scalar-relativistic MP2 run on single gas-phase pair of neutral Si and Te atoms, different orbitals for different spins, lowest state found (remark: unlike r2SCAN's) finished: net number of unpaired spins at a separation of 0.45 Å = 2
scalar-relativistic ωB97M-V run on single gas-phase pair of neutral B and Ne atoms, different orbitals for different spins, lowest state found (remark: unlike r2SCAN's) finished: net number of unpaired spins at a separation of 0.05 Å = 1, net number of unpaired spins at a separation of 0.15 Å = 1, net number of unpaired spins at a separation of 0.35 Å = 1
scalar-relativistic r2SCAN run on single gas-phase pair of neutral B and Sn atoms, different orbitals for different spins, lowest state found finished: net number of unpaired spins at a separation of 1.5 Å = 1, net number of unpaired spins at a separation of 1.6 Å = 1, net number of unpaired spins at a separation of 1.8 Å = 3, net number of unpaired spins at a separation of 2 Å = 3
scalar-relativistic PBE0 run on single gas-phase pair of neutral Mg and Ar atoms, different orbitals for different spins, lowest state found (remark: unlike r2SCAN's) finished: net number of unpaired spins at a separation of 0.4 Å = 2